According to r²SCAN, BaCdSb2 in I4/mmm (spin-paired calculation) has a ΔHf of -0.76 eV/atom.

At the r²SCAN level, LuFeGa in Ama2 shows a ΔHf of -0.35 eV/atom.

According to vdW-DF3-opt2, CdI2-type MgBr2 has a ΔHf of -1.54 eV/atom. Measurements on it find a formation enthalpy of -524 kJ/mol (CdI2 type).

At the r²SCAN+rVV10 level, CsMgFeS3 in Cmcm shows a ΔHf of -1.22 eV/atom.

At the r²SCAN level, TiAuAl in P63/mmc shows a ΔHf of -0.56 eV/atom.

According to PBE, KVO2 in I-42d has a ΔHf of -1.95 eV/atom.

According to r²SCAN, Pr2Lu4O9 in Cm has a ΔHf of -3.71 eV/atom.

According to r²SCAN, La3Pd3GeP2 in P6_3/mmc has a ΔHf of -1.30 eV/atom.